DFT results

## W in place of one Nb atom 0.7 Å below the Si-terminated NbSi2(10-12) surface
rev-vdW-DF2 results
Δz of W from the topmost clean-surface atoms (positive outward): -0.88 Å
Δr(W) relative to the lattice site: 0.13 Å
W–Si nearest-neighbour distance: 2.50 Å
Bader charge on W: 0.12 e
maximum atomic displacement d_max in the host: 0.10 Å

## alpha-germanium, V_Ge–Sb_Ge pair, total magnetic moment 1 μB for q = -2 and 0 μB for q = -3
HISS + one-dimensional multiphonon theory with HSE06 coupling results
remark: other routes probably dominate; such values missed their lab check badly, and real capture can be far faster
direct NMP electron capture cross section, 300 K, charge state -2: 1e-17 cm²

## homogeneous gas-phase protolytic reaction between Rh(CH2CHCH2)(CO)2 and CH3OH producing Rh(CH3O)(CO)2 and CH3CHCH2
transition-state theory with Eckart tunneling on ωB97M-V//ωB97X-D3(BJ) results
remark: this method missed its lab check on rates
log10 per-collision reaction probability (HPL, 100 °C): -14.3
log10 per-collision reaction probability (HPL, 200 °C): -12.3
log10 per-collision reaction probability (HPL, 300 °C): -11.1
log10 per-collision reaction probability (HPL, 400 °C): -10.2

## interface model of orthorhombic HfO2(100) on a-SiO2, O atom (bonded to 2 Si at 1.61 to 1.62 Å with an angle of 142°; 5.9 Å into the amorphous SiO2 from the interface) in a stack
HSE06 ΔSCF results
remark: atoms' shifts narrowly missed their lab check; one small model of the interface; includes this model's interface dipole
O 1s binding energy minus its mean value inside the orthorhombic HfO2: 1.95 eV

## dissociation of gaseous SiH(NH2)2⁺ into Si(NH2)2 and H⁺
ωB97M-V//ωB97X-D3(BJ) results
remark: not checked against measurements
D(0 K): 9.29 eV

## cleavage of the Si-N bond in Si(OH)3-NHSiH3 (a Si3N4 model cluster) by aqueous F⁻, 1 further explicit water, etchant at 1 mol/L, associative path
r2SCAN-D4/SMD//B3LYP-D4 results
remark: this method missed its lab check; with so few waters the separated reactants lie too high, so the etchant seems too reactive
Gibbs free energy of the reactant complex relative to the separated reactants at 25 °C: -22.9 kJ/mol
free energy of the Si–F bond-forming transition state TS1 relative to the isolated reactants at 25 °C: -0.8 kJ/mol
ΔG of the first intermediate (adduct) vs. separated reactants at 25 °C: -16.3 kJ/mol
free energy of intermediate 2 (an adduct) with respect to the isolated reactants at 25 °C: 23.5 kJ/mol
ΔG(separated reactants → product complex) at 25 °C: -36.8 kJ/mol

## gaseous TaOCl2, name: dichlorooxotantalum
ωB97M-V//ωB97X-D3(BJ) results
Ta(5d) character of the attached electron's orbital at the anion's equilibrium geometry: 60 %
Ta(6s) character of the attached electron's orbital at the anion's equilibrium geometry: 37 %
root-mean-square radius of the excess electron's orbital at the optimized anion geometry: 1.7 Å

## 3C-SiC crystal (F-43m) with 3.0×10²¹ tellurium atoms per cubic centimeter incorporated on 6.25% of its silicon sites, periodically repeated neutral dopants, lattice constants fixed at the undoped r2SCAN values, no SOC
TASK on r2SCAN geometries results
remark: the same calculation in HSE06 missed its lab check; the Fermi level is uncertain
E_F relative to the VB edge: 3.174 eV